First-principles data

Formula & Case & Method & Remark & Log10 of the rate constant in cm³ molecule⁻¹ s⁻¹ (100 °C, high-pressure limit) & Log10 of the rate constant in cm³ molecule⁻¹ s⁻¹ (200 °C, high-pressure limit) & Log10 of the rate constant in cm³ molecule⁻¹ s⁻¹ (300 °C, high-pressure limit) & Log10 of the rate constant in cm³ molecule⁻¹ s⁻¹ (400 °C, high-pressure limit) \\
\hline
gas-phase reaction HCl + cyclo[NHSiH2NHSiH2] → NH2SiH2NHSiH2Cl & second reactant: a molecular model of a silazane ring of two Si; surface modeled: silicon nitride & transition-state theory with Eckart tunneling on ωB97M-V//ωB97X-D3(BJ) & not checked against measurements; a structure keeps a stray imaginary mode & -16.5 & -15.8 & -15.4 & -15.1 \\